Simulation summary

AgIr5S8 (F-43m)
functional: r2SCAN
DOS at the Fermi level: 0.42 per eV per atom

LaCr2C2 (Fddd, orthorhombic)
functional: r2SCAN
DOS at the Fermi level: 0.41 per eV per atom